First-principles data

- Li2AlGaSe4 (space group P-42m): MS-B86bl (remark: doubtful: it includes the strain energy of another functional's geometry) energy of mixing from LiGaSe2 and LiAlSe2 in the P-4m2 structure 0.478 meV/atom